DFT results

r2SCAN meta-GGA predicts that a (100) slab of Pd2Au3Sn2 in C2/m (9.2 Å thick film) (remark: doubtful) has a density of states within about 0.2 eV of the Fermi level of 0.266 states/eV per atom.
r2SCAN meta-GGA gives a (100) slab of WTiSiGe3 in C2 (6.3 Å thick film) a density of states within about 0.2 eV of the Fermi level of 0.613 states/eV per atom.
DFT (PBEsol) gives a (100) slab of La2Pd2Sn in P4/mbm (15.6 Å thick film) a density of states within about 0.2 eV of the Fermi level of 0.618 states/eV per atom.
HSE06 hybrid DFT predicts that a film with its surfaces parallel to the (10-10) planes of Ca2YGa6 (~13 Å slab cut parallel to {11-20} of the hexagonal parent structure, with Sc occupying the outermost Ca sites) has a density of states within about 0.2 eV of the Fermi level of 0.412 states/eV per atom.
r2SCAN meta-GGA gives a (010) slab of AuCuSn3 in P-1 (13.8 Å thick film) a density of states within about 0.2 eV of the Fermi level of 0.427 states/eV per atom.
HSE06 hybrid DFT predicts that the (110) surface of Pd2Au3CuSn6 in C2/m (12.3 Å film) has a density of states within about 0.2 eV of the Fermi level of 0.380 states/eV per atom.
r2SCAN meta-GGA predicts that Ca5Mg4Y in P4/mmm has a density of states within about 0.2 eV of the Fermi level of 1.031 states/eV per atom.
DFT-LDA gives Zr2CoGa in P21/m a density of states within about 0.2 eV of the Fermi level of 0.817 states/eV per atom.
HSE06 hybrid DFT predicts that a (001) slab of NiAuSn3 in P21/c (8.4 Å thick film) has a density of states within about 0.2 eV of the Fermi level of 0.263 states/eV per atom.
HSEsol gives a (110) slab of FePt2 in I4/mmm (9.6 Å thick film) a density of states within about 0.2 eV of the Fermi level of 0.348 states/eV per atom, a spin polarisation near the Fermi level of -22.14 % and a largest spin moment on one atom of 3.705 μB.
DFT (PBEsol) gives a (110) slab of NiCu2Al3 in P4/mmm (10.4 Å thick film) (remark: doubtful) a density of states within about 0.2 eV of the Fermi level of 0.289 states/eV per atom.
r2SCAN meta-GGA gives a (11-20) slab of La2Zr3Zn2 in R3m (12.7 Å thick film) a density of states within about 0.2 eV of the Fermi level of 0.924 states/eV per atom.
r2SCAN+D3(BJ) gives Hf2Ta2CN3 in P-3m1 a density of states within about 0.2 eV of the Fermi level of 0.300 states/eV per atom.
r2SCAN+D3(BJ)+SOC predicts that a sheet of Ta2Te3 in P21/m (1 layer) (remark: doubtful) has a density of states within about 0.2 eV of the Fermi level of 0.238 states/eV per atom.
SOGGA predicts that a (100) slab of Co3Ag2Al in C2/m (12.2 Å thick film) has a density of states within about 0.2 eV of the Fermi level of 0.950 states/eV per atom, a spin polarisation near the Fermi level of -60.99 % and a largest spin moment on one atom of 1.711 μB.
SG4 gives a (101) slab of PdTl2 in I4/mcm (10.9 Å thick film) (remark: doubtful) a density of states within about 0.2 eV of the Fermi level of 0.511 states/eV per atom.
HSE12s gives a (10-10) slab of Sc3Pt4In in R-3m (5.3 Å thick film) a density of states within about 0.2 eV of the Fermi level of 0.425 states/eV per atom.
DFT (PBEsol) predicts that Ba2Mn3As2O2 in I4/mmm (remark: not the ground state) has a density of states within about 0.2 eV of the Fermi level of 0.566 states/eV per atom, a spin polarisation near the Fermi level of -28.77 % and a largest spin moment on one atom of 3.203 μB.
DFT (PBEsol) gives YScRhPt in P4mm (remark: doubtful) a density of states within about 0.2 eV of the Fermi level of 0.488 states/eV per atom and a mean Fermi velocity of 5.624 10⁵ m/s.
DFT (PBEsol) predicts that a (010) slab of Pd5Ag in Cmmm (11.7 Å thick film) has a density of states within about 0.2 eV of the Fermi level of 1.489 states/eV per atom.
DFT-LDA gives YRhAl4Ge2 in R-3m a density of states within about 0.2 eV of the Fermi level of 0.270 states/eV per atom.
HSE06 hybrid DFT predicts that a film with its surfaces parallel to the (110) planes of ZrAg4 (film thickness ~14 Å, {210}-oriented with respect to the parent cubic axes, Zn in place of the outermost Ag) has a density of states within about 0.2 eV of the Fermi level of 0.223 states/eV per atom.
HSE03 predicts that Ir7Rh3 in C2/m has a density of states within about 0.2 eV of the Fermi level of 0.843 states/eV per atom.
r2SCAN meta-GGA gives a (10-10) slab of GaAl2C in P63/mmc (10.6 Å thick film) a density of states within about 0.2 eV of the Fermi level of 0.162 states/eV per atom.